{"compound": "tetragonal (P42/nmc) Hf0.5Zr0.5O2 with Ba on 3.12% of the cation sites and compensating vacancies on 1.56% of the O sites", "system": "clamped to the polar phase's (001) plane at 0% biaxial strain, in its own lowest orientation, one quasi-random Zr16Hf15BaO63 cell", "method": "r²SCAN+rVV10", "remark": "not checked against measurements; the tetragonal cell is distorted, and is tetragonal only on average", "mean optical permittivity": 4.87}
{"compound": "Cl-terminated Si(110)", "system": "neutral As atom on Si's site, 1.25 nm² slab cell", "method": "HSE06-D3(BJ)//r²SCAN+rVV10", "remark": "r2SCAN+rVV10 missed its lab check; includes the strain of a crowded layer; its electronic state is in doubt", "segregation energy from the sixth atomic layer to the top atomic layer (negative if favourable) [eV]": 0.47, "segregation energy from the sixth atomic layer to the second atomic layer (negative if favourable) [eV]": 0.09, "segregation energy from the sixth atomic layer to the third atomic layer (negative if favourable) [eV]": 0.06, "segregation energy from the sixth atomic layer to the fourth atomic layer (negative if favourable) [eV]": 0.00, "segregation energy from the sixth atomic layer to the top atomic layer, with that site's Cl gone to the gas as ½ Cl2 (negative if favourable) [eV]": 0.21}
{"compound": "quartz (silicon dioxide)", "space_group": "P3_221, trigonal", "system": "complex formed by interstitial F and interstitial F, charge -1, spin 1/2, about C1 symmetry, nucleus: O with 2 Si at 1.66 to 1.85 Å, with the most spin", "method": "DD-PBE0 on HSE06 geometries", "remark": "this charge is never the stable one; HSE06, which gave the structure, may spread the hole too far", "isotropic ¹⁷O hyperfine coupling a [MHz]": -71.7, "axial ¹⁷O hyperfine coupling b (A∥ = a + 2b) [MHz]": -106, "net spin on the atom (in its Voronoi cell) [electrons]": 0.666}
{"compound": "short-circuited SrRuO3/PbTiO3/SrRuO3 (001) capacitor with a tetragonal P4mm film and SrO-terminated electrodes", "system": "17 cation planes thick, ending in TiO2, cubic perovskite SrRuO3 strained to fit the film, abrupt single-domain model, with Sn in place of all the outermost cations at its top interface, at the top electrode", "method": "spin-polarized r²SCAN+rVV10 on geometries relaxed without spin", "remark": "the same calculation in r2SCAN+rVV10 missed its lab check; sensitive to spin; a band edge is near the Fermi level in r2SCAN+rVV10, so carriers may spill into the film; carriers spilled into the film in r2SCAN+rVV10, so barriers and fields reflect a pinned band edge, not the interface; includes any change in the interface's bonding", "change in the electron barrier on polarization switching (pointing away from the electrode minus toward it) [eV]": 1.12}